First-principles data

Calculations on Ba3 H2 O6 Si2 (space group P3) with r2SCAN+rVV10 yield a magnetic moment of 0.00 μ_B/atom.
With r2SCAN meta-GGA, we obtain for Bi2 Hg1 N3 Zr4 (space group P$\bar{3}$m1) (remark: with spin-orbit coupling) a formation energy ΔE$_{cp}$ relative to the most competing phases of 63 meV atom⁻¹.
Calculations on the (2 1 1) Al1 Ge1 O5 Y1 surface (space group Pbam) with r2SCAN meta-GGA yield a γ$_{surf}$ of 1.53 J m-2.
Calculations on the (0 0 1) Ca6 Ge5 Ni1 surface (space group P2$_{1}$/m) (spin-unpolarized) with DFT (PBEsol) yield a γ$_{surf}$ of 0.53 J m-2.
With r2SCAN meta-GGA, we obtain for Ge2 Li2 Pu1 (space group I4/mmm) a calculated density of 6.97 g/cm^3, a formation energy ΔE$_{cp}$ relative to the most competing phases of 17 meV atom⁻¹, a cohesive energy of 3.35 eV per atom and a D(E$_{F}$) of 0.70 per eV per atom.
With HSE06 hybrid DFT, we obtain for K$_{3}$AgMg$_{4}$(AsO$_{4}$)$_{2}$(PO$_{4}$)$_{2}$·4H$_{2}$O (space group P1) a computed E$_{g}$ (with SOC) of 4.71 eV, a calculated density of 3.10 g/cm^3 and a formation energy ΔE$_{cp}$ relative to the most competing phases of 14 meV atom⁻¹.
Calculations on a neutral Se vacancy in Cu2SiTe2Se (space group Cmc21) (Se-rich) with r2SCAN meta-GGA yield a formation enthalpy of 1.77 eV.
Calculations on Ga1 N7 Sc7 (space group Cmcm) with r2SCAN meta-GGA yield a calculated density of 4.45 g/cm^3, a formation energy ΔE$_{cp}$ relative to the most competing phases of 57 meV atom⁻¹, a cohesive energy of 6.28 eV per atom and a D(E$_{F}$) of 0.08 per eV per atom.
Calculations on N1 Nb2 O5 Sr2 (space group P4/nbm) with r2SCAN meta-GGA yield a computed VBM–CBM gap of 0.00 eV.
With vdW-DF-cx, we obtain for Br6 Ga2 Sr1 (space group R3) a heat of formation of -1.20 eV per atom.
Calculations on ThTeSe (space group P-62m) with r2SCAN+rVV10 yield a computed VBM–CBM gap of 0.10 eV.
With r2SCAN meta-GGA, we obtain for Na3Ba24Ca46P47 (space group P31m) a heat of formation of -1.30 eV per atom.